Calculated properties

At the LDA level, perovskite-type CaTiO3 in which bismuth replaces 1 of the calcium atoms and scandium replaces 1 of the titanium atoms in 8 formula units (single quasirandom configuration, fully relaxed at zero pressure) (remark: not checked against measurements; the perovskite cell's tilts and polarity may come from its cation order) shows an energy measured from the phase-separated perovskites 0.875 CaTiO3 + 0.125 BiScO3 of 53.8 meV per formula unit.